r²SCAN run on MgCdTi2O6 (R3) finished: G = 75 GPa, Young's modulus of elasticity = 195 GPa